tetragonal RhCo₂Al₃ [P4/mmm, No. 123], (110) surface plane, 6.1 Å thick layer / HSE06 hybrid DFT (remark: doubtful) / magnetic moment 0.4 μB/atom
NaNiO2 [P21/c], (010) surface, 13.5 Å film / HSE06 hybrid DFT / magnetic moment 0.2 μB/atom
Fe₄CoAl, (110) film, ≈8 Å thick, Al → Sn substitution at the outermost Al sites / AM05 / magnetic moment 1.8 μB/atom
monoclinic TiMnSe₄ [C2/m, No. 12], sheet, N = 2 layers / vdW-DF2 / magnetic moment 0.5 μB/atom
cubic TiRuFeAl [F4̄3m, No. 216], (110) surface plane, 6.3 Å thick layer / DFT (PBEsol) / magnetic moment 0.3 μB/atom
monoclinic Hf₂Zr₂VSe₁₀ [C2/m, No. 12], sheet, N = 2 layers / optB88-vdW / magnetic moment 0.1 μB/atom
trigonal YCr₂O₆ [P3̄1m, No. 162], (101̄1) surface plane, 12.7 Å thick layer / HSE12s / magnetic moment 0.3 μB/atom
trigonal TlCrVI₆ [P312, No. 149], (112̄0) surface plane, 3.5 Å thick layer / r2SCAN meta-GGA / magnetic moment 0.7 μB/atom
orthorhombic MnAl₂Ge [Cmcm, No. 63], (001) surface plane, 15.7 Å thick layer / DFT-LDA / magnetic moment 0.0 μB/atom
monoclinic Cr₂Ag₂SbS₆ [C2/m, No. 12] / TM / magnetic moment 0.5 μB/atom
monoclinic MnFePd₄Al₈ [P2/m, No. 10] / r2SCAN meta-GGA / magnetic moment 0.3 μB/atom
rhombohedral Co₂NiCu₂ [R3̄m, No. 166], (101̄1) surface plane, 8.5 Å thick layer / DFT (PBEsol) / magnetic moment 0.8 μB/atom
orthorhombic CrZrTaC₃ [Imm2, No. 44], (010) surface plane, 8.9 Å thick layer / HSEsol / magnetic moment 0.4 μB/atom
orthorhombic Pt₃Ni₇ [Pmm2, No. 25], (110) surface plane, 8.4 Å thick layer / HISS (remark: doubtful: the cells may be in different spin or electronic states, so their differences needn't come from the stated change) / magnetic moment 0.8 μB/atom
MnAu2Ag6 [C2/m], (001) surface, 12.1 Å film / HLE17 / magnetic moment 0.5 μB/atom
monoclinic Mn₃CuFe₆Al₆ [C2, No. 5] / DFT (PBEsol) (remark: doubtful) / magnetic moment 0.1 μB/atom